Within vdW-DF3-opt1, Li2LaAgI6 in P-3m1 is found to have a formation energy of -1.27 eV per atom.

Within DFT (r2SCAN), YZn3Cu2 in Cmmm is found to have a formation energy of -0.30 eV per atom.

Within DFT (LDA), Ta2NbV3AsP5 in Cm (remark: doubtful: it includes the strain energy of another functional's geometry) is found to have a formation energy of -0.91 eV per atom.

CsKNa₂Te₂ in P4mm was studied in hybrid DFT (HSE06), where its formation energy equals -1.12 eV per atom.

Within DFT (r2SCAN), CdHgIn₂F₁₀ in P-1 is found to have a formation energy of -2.41 eV per atom.

YPd₅Te in P4/mmm was studied in vdW-DF3-opt2, where its formation energy equals -0.60 eV per atom.

Within DFT (r2SCAN), AgHg₂GaTe₄ in I-42m is found to have a formation energy of -0.27 eV per atom.

LuAsO4 in I41/a was studied in r²SCAN+D3(BJ)-ATM, where its formation energy equals -2.62 eV per atom.

Within DFT (r2SCAN), TaVN in P31m is found to have a formation energy of -1.02 eV per atom.

Within AM05, CaY₂Pt₃ in P4/mmm is found to have a formation energy of -1.01 eV per atom.

Within DFT (PBEsol), AuLaO₂ in P2₁/m is found to have a formation energy of -2.19 eV per atom.

Within BLYP, Sr2CuO2F2 in I4/mmm (remark: doubtful: it includes the strain energy of another functional's geometry) is found to have a formation energy of -2.79 eV per atom.

SrMgAu₂Si₂ in P-3m1 was studied in r²SCAN+SOC, where its formation energy equals -0.55 eV per atom.

In₃Ga₂B₂N₇ in R3m was studied in DFT (PBEsol) (remark: doubtful: two programs disagree under PBEsol), where its formation energy equals -0.06 eV per atom.

Sr₃Ca₃SnS₈ in R-3m was studied in r²SCAN+D3(BJ)-ATM, where its formation energy equals -2.14 eV per atom.

Measurements on RhF3 (R-3c) find a formation enthalpy of -143.6 kcal/mol, or -1.557 eV/atom (298 K). Within DFT (r2SCAN), RhF₃ in R-3c is found to have a formation energy of -1.81 eV per atom.

Within DFT (PBEsol), ZrTa₂MoB₄ in Pmm2 is found to have a formation energy of -0.77 eV per atom.

Within PET-MAD-S 1.6 (machine-learned potential), LaRuIn₅ in P4/mmm is found to have a formation energy of -0.46 eV per atom.

Within hybrid DFT (HSE06), InGaY₄As₆ in Cm (remark: doubtful: it includes the strain energy of another functional's geometry) is found to have a formation energy of -1.00 eV per atom.

Within DFT (PBEsol), Ga₃AlP₂As₂ in R3m is found to have a formation energy of -0.39 eV per atom.

IrB2 in Pmmn was studied in RPA@r²SCAN, where its formation energy equals -0.05 eV per atom.

CdPb₃Te₄ in Pmm2 was studied in DFT (LDA) (remark: doubtful: it includes the strain energy of another functional's geometry), where its formation energy equals -0.29 eV per atom.

Within PET-OMat-S (machine-learned potential), BaAgSi in P6₃/mmc is found to have a formation energy of -0.28 eV per atom.

Within r²SCAN+SOC, SrMgPt2Si2 in P-3m1 is found to have a formation energy of -0.89 eV per atom.

Within SevenNet-l3i5 (machine-learned potential), Hf₂Mo in P-3m1 is found to have a formation energy of -0.01 eV per atom.

Within DFT (PBEsol), SrCa₃Cl₈ in Pm-3m is found to have a formation energy of -2.45 eV per atom.

TaWPt₆ in P-6m2 was studied in DFT (r2SCAN), where its formation energy equals -0.49 eV per atom.

Within MS2, Ta₂MoPd in P4/mmm (remark: doubtful: it includes the strain energy of another functional's geometry) is found to have a formation energy of -0.20 eV per atom.

Ga2Se2Te in Immm was studied in hybrid DFT (HSE06), where its formation energy equals -0.32 eV per atom.

RbCsAgAu3P2 in Cm was studied in DFT (r2SCAN), where its formation energy equals -0.42 eV per atom.

HfZrPtS₆ in P3m1 was studied in HSE06+D3(BJ), where its formation energy equals -1.42 eV per atom.

Within hybrid DFT (HSE06), PdCo₂InSb in P3m1 is found to have a formation energy of 0.13 eV per atom.